{"formula": "rocksalt nickel monoxide", "case": "(001) surface plane, d_slab = 10.2 Å", "xc": "GGA-PBE", "remark": "not the ground state; doubtful", "work function φ [eV]": 4.28, "experimental value": "NiO (NaCl type, Fm-3m): work function = 5.55 eV"}
{"formula": "MnP-type nickel monosilicide", "case": "(100) surface plane, d_slab = 10.3 Å", "xc": "WC", "work function φ [eV]": 4.74, "experimental value": "NiSi (Pnma): work function = 4.84 eV"}
{"formula": "CoNi4", "sg": "C2/m", "case": "(001) surface, 5.2 Å film", "xc": "WC", "work function φ [eV]": 4.42}
{"formula": "AgSn2", "sg": "I4/mmm, no. 139", "case": "(110) surface plane, d_slab = 11.4 Å", "xc": "GGA-PBEsol", "work function φ [eV]": 4.34}
{"formula": "TiTaSi4", "sg": "F222, no. 22", "case": "(110) surface plane, d_slab = 8.3 Å", "xc": "GGA-PBEsol", "work function φ [eV]": 4.29}
{"formula": "Ru", "sg": "Fm-3m", "case": "(001) surface, 21.0 Å film", "xc": "GGA-PBEsol", "work function φ [eV]": 5.10, "experimental value": "Ru (P63/mmc): work function = 5.52 eV ((001) face, macroscopic work function)"}
{"formula": "CaHfIrZn", "sg": "F-43m, no. 216", "case": "(110) surface plane, d_slab = 4.7 Å", "xc": "RPBE", "work function φ [eV]": 1.96}
{"formula": "β-tungsten diphosphide", "case": "(010) surface plane, d_slab = 5.6 Å", "xc": "GGA-PBEsol", "work function φ [eV]": 5.06}